optB88-vdW//rev-vdW-DF2 predicts that the reaction Rh(acac)(CO)2(g) → Rh(s) + 3/2 C2H2(g) + 4 CO(g) + 2 H2(g) (acac: acetylacetonate) (remark: this method missed its lab check, putting depositions too far uphill) has an electronic energy change of the reaction, ΔE of 7.82 eV, a free energy change of the reaction at 200 °C, 1 bar of each gas of 2.52 eV, a free energy change of the reaction at 300 °C, 1 bar of each gas of 1.59 eV and a free energy change of the reaction at 400 °C, 1 bar of each gas of 0.65 eV.